Calculations on an O atom (bonded to 1 In, 1 Ga and 2 Zn at 1.85 to 2.35 Å) in InGaZnO$_{4}$ quenched into the amorphous state at 3 K ps⁻¹ (quenched, defect-free, sample ID 7) with r²SCAN with semicore states (remark: such values missed their lab check; a learned potential made the glass) yield a quadrupole coupling C_Q of ¹⁷O of -2.85 MHz.

With r²SCAN+rVV10, we obtain for O$_{2}$ on amorphous HfO$_{2}$ with 6.7 OH/nm² (associative (non-dissociative) adsorption at 0.84 nm⁻²) (remark: not checked against measurements; one small patch, and a learned potential made the glass) an adsorption energy (negative if bound) of -0.28 eV.

With rev-vdW-DF2, we obtain for the reaction Mo(C2H5)Br3* + H* → MoBr3* + C2H6* on Mo(110) (remark: this method missed its lab check; a reactant or product has no intact minimum; further bonds break past the saddle) an activation barrier from the separately adsorbed reactants of 1.00 eV.

With ωB97M-V//ωB97X-D3(BJ), we obtain for the reaction ZnCl$_{2}$(C$_{2}$H$_{4}$)(g) + e⁻ → ZnCl$_{2}$⁻(g) + C$_{2}$H$_{4}$⁺(g) + e⁻ (remark: not checked against measurements) a thermochemical threshold energy at 0 K of 9.47 eV.

With transition-state theory on rev-vdW-DF2//r²SCAN+rVV10, we obtain for the reaction HfCl4 → HfCl3* + Cl* at a full inhibitor layer of bis(dimethylamino)dimethylsilane (bound by SiMe2(NMe2)2 → SiC6H17N2* + ½ H2; 1.9 per nm²), less one molecule per cell, on clean Ru(0001) (supercell area 1.57 nm², p$_{gas}$ = 10 Pa) (remark: not checked against measurements; the product can fall back, so it assumes a further step that takes 1 s; with estimated vibrations) a log10 of the net rate per site in s⁻¹, ignoring competing reactions (150 °C) of -2.0, a log10 of the net rate per site in s⁻¹, ignoring competing reactions (250 °C) of -1.5 and a log10 of the net rate per site in s⁻¹, ignoring competing reactions (350 °C) of -1.2.

Calculations on an O atom (bonded to 2 In and 1 Ga; 3.47 Å from the defect) at an O vacancy holding two H (charge +2; as one H on metal and a hydroxyl; the missing O was bonded to 2 In and 2 Zn; nearest metals Zn at 1.9 Å, In at 2.2 Å, In at 2.2 Å, Zn at 2.6 Å and Zn at 3.5 Å) in amorphous mixed oxide of indium, gallium and zinc in the atomic proportions 2:1:1 with DFT-r2SCAN (remark: not checked against measurements; a learned potential made the glass; without the cell's charged background, about 0.2 eV higher per unit of positive charge; with the core hole its sign may differ) yield an initial-state O 1s binding-energy shift (relative to its element's mean in the defect-free film) of -0.06 eV and an initial-state O 1s binding-energy shift (relative to the same atom without the defect) of -0.03 eV.

Calculations on a Si dangling bond (backed by three Si, a centre of the Pb family) near the interface of HfO$_{2}$/SiO$_{2}$/Si(110) (0.9 Å from the bottom SiO$_{2}$/Si(110) interface (interface 4), on the Si side) with DFT-HSE06 (remark: one site in one model; this method failed its lab check) yield a transition level above valence band of Si (0/-1) of 1.03 eV, a transition level below conduction band of Si (0/-1) of 0.10 eV, a transition level above valence band of amorphous HfO2 (0/-1) of 3.61 eV, a transition level below conduction band of amorphous HfO2 (0/-1) of 1.94 eV, a transition level above valence band of amorphous SiO2 (0/-1) of 4.62 eV and a transition level below conduction band of amorphous SiO2 (0/-1) of 2.85 eV.

With RPBE//rev-vdW-DF2, we obtain for Si$_{2}$H$_{6}$ adsorbed on the Si-terminated (111) face of C54-type TiSi$_{2}$ after preadsorption of 8.8 Br atoms per nm² (surface cell area 1.36 nm²) (remark: the same calculation in rev-vdW-DF2 missed its lab check on clean surfaces; the surface itself rearranges; the layer has a lower arrangement that the search missed; may include a further rebuilding of the surface; the layer is metastable) an adsorption energy (negative if bound) of 0.16 eV.

With DFT-HSE06, we obtain for W$_{2}$N (No. 141) (remark: not checked against measurements; the lattice has imaginary phonons at 295 K in one or more functionals) a product ρλ of resistivity and mean free path (constant mean free path, along a) of 8.30 ×10⁻¹⁶ Ω m², a product ρλ of resistivity and mean free path (constant mean free path, along c) of 10.7 ×10⁻¹⁶ Ω m² and a product ρλ of resistivity and mean free path (constant mean free path, averaged over directions) of 8.97 ×10⁻¹⁶ Ω m².

Calculations on the reaction O-[C5H13O2Si]* + HfCl4 → O-HfCl3* + [C5H13O2Si]Cl at a full inhibitor layer of trimethoxy(propyl)silane (bound by Si(nPr)(OMe)3 + H* → SiC5H13O2* + CH4O; 2.8 per nm²), less one molecule per cell, on a-SiO$_{2}$ slab with 4.1 surface OH per nm² (supercell area 1.45 nm², p$_{gas}$ = 10 Pa) with transition-state theory on ωB97M-V//r²SCAN+rVV10 (remark: not checked against measurements; an unconfirmed saddle; one patch of a glass that a learned potential made; the separated products may be too high; the slab has a lower form; with estimated vibrations) yield a log10 of the net rate per site in s⁻¹, ignoring competing reactions (150 °C) of -11.2, a log10 of the net rate per site in s⁻¹, ignoring competing reactions (250 °C) of -6.9 and a log10 of the net rate per site in s⁻¹, ignoring competing reactions (350 °C) of -5.6.

With RPBE//rev-vdW-DF2, we obtain for an overlayer of CN species on the NiSi(010) slab terminated by both Ni and Si atoms (bulk axes b < a < c) (surface cell area 1.16 nm²) (remark: not checked against measurements; the surface itself rearranges; may be far too high, as forms that rebuild the surface were set aside) a mean formation energy per adsorbate (13.9 per nm², against CH4(g), NH3(g) and H2(g)) of 3.54 eV.

With scalar-relativistic r²SCAN, we obtain for an isolated Sr⁰–Os⁰ atom pair (lowest state found, impact parameter b = 0, vs. E$_{cm}$) (remark: not checked against measurements; lacks spin-orbit coupling, which matters here) a distance of closest approach (at 1 eV) of 1.891 Å, a distance of closest approach (at 3 eV) of 1.796 Å, a distance of closest approach (at 10 eV) of 1.617 Å, a distance of closest approach (at 30 eV) of 1.416 Å and a distance of closest approach (at 100 eV) of 1.170 Å.

Calculations on the IrSi(011) slab with one Al atom substituted at the Ir site 0.6 Å below its Si-terminated surface (indexed with b < a < c, Al off-site after relaxation) with r²SCAN+rVV10 on rescaled rev-vdW-DF2 geometries (remark: the same calculation in rev-vdW-DF2 missed its lab check on pure metals; reference state: a whole plane shifted sideways, so it may depend on the slab's size) yield a segregation energy (from the like site 3.5 Å deep, negative if this site is favored) of 0.22 eV.

Calculations on Cr segregant at the coincidence interface between Cu(111) and β-Si$_{3}$N$_{4}$(0001) (substituting on the most open Cu site, one solute atom per 0.50 nm², matched at 9:1 surface cells, rotated by 0°, Si$_{3}$N$_{4}$ strained by -0.3% and -0.3%) with DFT-r2SCAN (remark: not checked against measurements; an idealized interface, with no sites tried inside the Si3N4) yield a segregation energy from a substitutional site in bulk Cu (negative if bound) of -0.05 eV.

Calculations on SiH(CH$_{3}$)$_{3}$(a) → Si(CH$_{3}$)$_{3}$(a) + H(a) on the Ir(111) facet with harmonic transition-state theory on optB88-vdW//rev-vdW-DF2 (remark: the same calculation in rev-vdW-DF2 missed its lab check on barriers; the path may rise further; it probably has a faster way to split; only an estimate, as no saddle converged) yield a log10 of the forward rate constant in s⁻¹ (200 °C) of 10.4, a log10 of the forward rate constant in s⁻¹ (300 °C) of 10.7, a log10 of the forward rate constant in s⁻¹ (400 °C) of 11.0, a log10 of the backward rate constant in s⁻¹ (300 °C, per site at unit coverages) of 0.0 and a log10 of the reaction probability per collision from the gas (300 °C) of -0.1.

Calculations on the reaction Si-H* + MoO2Cl2 → Si-MoO2Cl* + HCl (ligand exchange on a hydrogen-ended surface) on dimerized Si(100)-(2×1), θ(H) = 1 ML, one H on every dimer atom (1.18 nm² surface cell) with r²SCAN+rVV10 yield a length of the new Mo-Si bond in the product of 2.55 Å.

With B2GP-PLYP-D3(BJ)//ωB97X-D3(BJ), we obtain for gaseous CMe2 (name: dimethylcarbon) (remark: a ground state's spin is unsure) an electronic energy of the triplet relative to the singlet of 0.00 eV.

Calculations on the gas-phase dissociation Ti(OMe)3 → Ti(OMe)2 + OCH3 with B2GP-PLYP-D3(BJ)//ωB97X-D3(BJ) (remark: not checked against measurements) yield a bond dissociation energy at 0 K of 4.64 eV.

With r²SCAN+rVV10, we obtain for Nb grown pseudomorphically on Rh(111) (remark: this method missed its lab check on wetting; the slab's magnetism may be an artefact) an energy per atom to add monolayer 1 from the unstrained bulk metal (negative if it wets) of 0.08 eV, an energy per atom to add monolayer 2 from the unstrained bulk metal of 0.27 eV, an energy per atom to add monolayer 3 from the unstrained bulk metal of 0.49 eV, a change in surface energy from the first monolayer, against the bulk metal of 0.20 J/m², a binding energy per atom of the first monolayer against free atoms (positive if bound) of 6.68 eV and an energy per atom to bury the first monolayer under the substrate's top layer of -0.84 eV.

Calculations on the reaction CH3CH* → CH2CH* + H* on Mo/N-terminated β-Mo2N(001) with rev-vdW-DF2 yield a C-H distance in the transition state (breaking bond) of 1.67 Å, a magnitude of the transition state's imaginary frequency (rigid slab) of 811 cm-1, a net Bader charge on the adsorbate in the transition state of -0.86 e and a zero-point correction to the forward barrier of -0.08 eV.

With DFT-r2SCAN, we obtain for an In atom (bonded to 5 O at 2.07 to 2.25 Å) in amorphous mixed oxide of indium, gallium and zinc in the atomic proportions 4:1:1 (quenched, defect-free, sample ID 1) (remark: such values missed their lab check, which had only other elements; a learned potential made the glass) a quadrupole coupling C_Q of ¹¹⁵In of -217 MHz and a field-gradient asymmetry η of 0.61.

With ωB97M-V/C-PCM//B3LYP-D4, we obtain for the aqueous cleavage of the Si-O bond of Si(OSiH3)2(SiH3)-OSiH3 (a cluster model of silicon's native oxide) by water (helped by H3PO4) (3 additional explicit water molecules, 1 M etchant, direct pathway without adduct formation) (remark: this method missed its lab check) a Gibbs energy barrier at 25 °C (largest rise from the reactants or any minimum reached first) of 103.9 kJ/mol and a log10 of the Eyring rate per bond in s⁻¹ (25 °C, 1 mol/L of etchant) of -5.4.

Calculations on the reactant complex of the gas-phase abstraction Rh(acac)(cod) + H → Rh(cyclo[CH2CH2CHCHCH2CHCHCH])(acac) + H2 (doublet; acac: acetylacetonate, cod: 1,5-cyclooctadiene) with PW6B95-D3(BJ)//ωB97X-D3(BJ) (remark: not checked against measurements) yield an enthalpy at 298 K relative to the separated reactants of -94.8 kJ/mol.

Calculations on the aqueous equilibrium [B(HO2)(OH)3]⁻ ⇌ [B(O2)(OH)3]²⁻ + H⁺ (ligand, in any protonation state: peroxide) with ωB97M-V/SMD//B3LYP-D4 with 12 explicit outer waters plus a DLPNO-CCSD(T) correction found without them (remark: the same calculation in ωB97M-V/SMD missed its lab check; the method's mean absolute error on like measurements is 1.9 log units) yield a pKa at 25 °C of 11.7.